the reaction Rh(MeCp)(chd)* → Rh(MeCp)* + chd* on Rh(211) precovered with 11.2 H per nm² (1.78 nm² cell, chd: 1,3-cyclohexadiene) was studied in harmonic transition-state theory on rev-vdW-DF2 (remark: this method missed its lab check on clean surfaces' barriers; DFT didn't follow the whole path; an earlier saddle may be higher; may be too fast, as any rise to the separated fragments isn't counted), where its decadic logarithm of the reactive sticking coefficient at 300 °C in the absence of blocking by the layer equals 0.0.

Al(C2H5)3_ad → Al(C2H5)2_ad + C2H5_ad on CuAl2(001) (θ phase, Al-terminated, 6.2 preadsorbed C2H5/nm²) (in-plane cell area 1.46 nm²) was studied in harmonic transition-state theory on optB88-vdW//rev-vdW-DF2 (remark: the same calculation in rev-vdW-DF2 missed its lab check on clean surfaces' barriers; the layer has a lower arrangement that the search missed; the surface itself rearranges; the layer rearranges into a higher form than its reference, and a lower one may exist; may be too fast, as any rise to the separated fragments isn't counted), where its decadic logarithm of the reactive sticking coefficient at 300 °C in the absence of blocking by the layer equals -23.9.

the reaction Ni(iPr-amd)2* → Ni(iPr-amd)* + iPr-amd* on Ni/Si-terminated NiSi(111) precovered with 2.6 Si per nm² (1.54 nm² cell, iPr-amd: N,N'-diisopropylacetamidinate) was studied in harmonic transition-state theory on r2SCAN+rVV10//rev-vdW-DF2 (remark: the same calculation in rev-vdW-DF2 missed its lab check on clean surfaces' barriers; the path may rise further; only an estimate, as no saddle converged; may be too fast, as any rise to the separated fragments isn't counted), where its log10 of the reactive sticking coefficient at 300 °C equals 0.0.

Within harmonic transition-state theory on optB88-vdW//rev-vdW-DF2, the reaction MoCp(CO)2(NO)* → MoCp(CO)(NO)* + CO* on Mo(110) precovered with 9.1 CO per nm² (1.75 nm² cell) (remark: the same calculation in rev-vdW-DF2 missed its lab check on clean surfaces' barriers; the barrier may be too high, as the path starts above the reactants' lowest state; any barrier to entering the layer is left out; may be too fast, as any rise to the separated fragments isn't counted) is found to have a decadic logarithm of the reactive sticking coefficient at 300 °C in the absence of blocking by the layer of 0.0.

Within harmonic transition-state theory on r2SCAN+rVV10//rev-vdW-DF2, the reaction Ti(N(CH3)2)2Cl2* → Ti(N(CH3)2)2Cl* + Cl* on Al-terminated Al3Ti(110) precovered with 7.1 CH3 per nm² (in-plane cell area 1.4 nm²) (remark: the same calculation in rev-vdW-DF2 missed its lab check on clean surfaces' barriers; the layer has a lower arrangement that the search missed; the layer rearranges into a higher form than its reference, and a lower one may exist; the search may have missed a lower arrangement of the layer; the layer is metastable; any barrier to entering the layer is left out; only an estimate, as no saddle converged; may be too fast, as any rise to the separated fragments isn't counted) is found to have a decadic logarithm of the reactive sticking coefficient at 300 °C in the absence of blocking by the layer of -7.5.

Within harmonic transition-state theory on optB88-vdW//rev-vdW-DF2, the reaction RuF5* → RuF4* + F* on Al-terminated RuAl(100) precovered with 14.9 Al per nm² (1.07 nm² cell) (remark: the same calculation in rev-vdW-DF2 missed its lab check on clean surfaces' barriers; the surface itself rearranges; the layer is metastable; may be too fast, as any rise to the separated fragments isn't counted; further bonds break past the saddle) is found to have a log10 of the reactive sticking coefficient at 300 °C of 0.0.

Within harmonic transition-state theory on rev-vdW-DF2, the reaction Ir(cod)(Cp)* → Ir(cyclo[CCHCHCHCH])(cod)* + H* on Ir(211) precovered with 7.7 NH per nm² (1.82 nm² cell, cod: 1,5-cyclooctadiene) (remark: this method missed its lab check on clean surfaces' barriers; any barrier to entering the layer is left out; may be too fast, as any rise to the separated fragments isn't counted) is found to have a decadic logarithm of the reactive sticking coefficient at 300 °C in the absence of blocking by the layer of -3.8.

W(CH3)6(ads) → W(CH3)5(ads) + CH3(ads) on Si-terminated WSi2(112) (tetragonal phase) precovered with 6.4×10¹⁴ Cl atoms/cm² (in-plane cell area 1.24 nm²) was studied in harmonic transition-state theory on rev-vdW-DF2 (remark: this method missed its lab check on clean surfaces' barriers; the layer has a lower arrangement that the search missed; the surface itself rearranges; the layer rearranges into a higher form than its reference, and a lower one may exist; may include a further rebuilding of the surface; any barrier to entering the layer is left out; no saddle, as the path falls straight to the products; may be too fast, as any rise to the separated fragments isn't counted; further bonds break past the saddle), where its decadic logarithm of the reactive sticking coefficient at 300 °C in the absence of blocking by the layer equals -2.0.